First-principles data

ordered Mg0.1Cd0.1Hg0.8S0.8Se0.2 (C2) was studied in HSE06 (remark: doubtful: it includes the strain energy of another functional's geometry), where its mixing enthalpy with respect to Imm2 MgHg4S4Se and Imm2 CdHg4S4Se equals 0.252 meV atom⁻¹.